Al2FeNb6 (P-62m) by r2SCAN meta-GGA => Fe-site V_zz 6.50 ×10²¹ V/m², electric field gradient asymmetry η at the iron nucleus 0.00, Al-site V_zz 2.17 ×10²¹ V/m², electric field gradient asymmetry η at the aluminum nucleus 0.00, size of the Al NMR quadrupolar coupling C_Q 7.70 MHz, maximum aluminum nuclear quadrupole resonance (NQR) frequency 2.31 MHz